{"formula": "CdZn5S6", "sg": "R3", "case": "+3% uniaxial strain along [11-20]", "xc": "HSE06", "strain averaged over the two transverse directions [%]": -0.882}
{"formula": "GaAlPAs", "sg": "Pmm2", "xc": "GGA-PBEsol", "lowest optical phonon frequency at Γ (imaginary shown as negative) [cm-1]": 92.82, "average high-frequency dielectric constant": 10.42, "mean long-wavelength refractive index": 3.227}
{"formula": "NaNbS2", "sg": "P-6m2, no. 187", "case": "-2% equibiaxial strain in (0001)", "xc": "HSE06", "electron effective mass [m₀]": 0.47}
{"formula": "Pb3Cd2S5", "sg": "I4/mmm, no. 139", "case": "+1.5% equibiaxial strain in (100)", "xc": "HSE06", "remark": "doubtful", "electron effective mass [m₀]": 0.27}
{"formula": "TaIr", "sg": "Pm-3m", "xc": "GGA-PBEsol", "remark": "without LO-TO splitting", "maximum zone-center phonon frequency (no LO-TO splitting) [cm-1]": 74}
{"formula": "HgZn3S2Se2", "sg": "R3m, no. 160", "xc": "GGA-PBEsol", "remark": "doubtful: the gap is so narrow that the bands may be inverted", "hole eff. mass (directional harmonic avg.) [m₀]": 0.159}
{"formula": "FePd3Ni2", "sg": "Cmmm, no. 65", "xc": "GGA-PBEsol", "aggregate compressional wave velocity V_P [km s⁻¹]": 5.518, "speed of sound (shear waves, polycrystal) [km s⁻¹]": 2.880, "Debye temperature from elastic constants [K]": 409.8}
{"formula": "Ta2GaC", "sg": "R-3m, no. 166", "xc": "HSE06", "E_f [eV per atom]": -0.54}
{"formula": "Cd3Y4Fe2", "sg": "P2/m, no. 10", "case": "spin-paired calculation", "xc": "HISS", "remark": "doubtful: it includes the strain energy of another functional's geometry", "E − E_FM (reference started ferromagnetic) [meV per Fe atom]": 1315}
{"formula": "Cu6InSn", "sg": "P-6m2", "xc": "PET-OMat-S (machine-learned potential)", "volume [Å3/atom]": 14.4}
{"formula": "Ru5Co2Ni", "sg": "R-3m, no. 166", "xc": "SCAN+rVV10", "DOS near E_F (about ±0.2 eV) [states/eV per atom]": 0.898, "spin polarisation of the electronic states near the Fermi level [%]": -5.47, "maximum local spin moment [μ_B]": 2.111}
{"formula": "Mg6S2SeTe3", "sg": "P3m1, no. 156", "xc": "HSE06", "computed smallest direct gap [eV]": 2.377}